Computed values

Cu3TaTe3Se in R3m, temperature: 600, bands: hse06, carriers: electrons, doping: 19 | perturbation theory (r2SCAN) | ε<sub>inf</sub> specified in the AMSET settings: 8.0